We ran r2SCAN meta-GGA on Ti migration along the hcp Ru (101̄3)[12̄10] symmetric tilt GB (remark: this method missed its lab check) and found that its migration barrier of the pair of substitutional Ti and a vacancy on Ru sites (along [1-210]) is 1.32 eV and its migration barrier of the pair of substitutional Ti and a vacancy on Ru sites (along [30-3-2]) is 2.91 eV.